SrCaCrReO6 (space group No. 216); DFT (PBE) (remark: doubtful); volume 11.9 Å³/atom